DFT results

Sr2Hg2FeO5 in R-3m was studied in r²SCAN+U, where its maximum atomic magnetic moment μ_max equals 3.67 Bohr magnetons, its Js equals 0.00 T and its magnetic energy difference ΔE = E_other − EFM (lowest-energy other order) equals -81 meV per magnetic atom.
Within DFT-r2SCAN, Tl2Co3O8 (thallium cobalt oxide) in No. 166 (remark: the magnetic order is undecided) is found to have a maximum atomic magnetic moment μ_max of 0.23 Bohr magnetons, a Js of 0.08 T, an absolute DOS spin polarization at EF of 100 % and a magnetic energy difference ΔE = E_other − EFM (lowest-energy other order) of 1 meV per magnetic atom.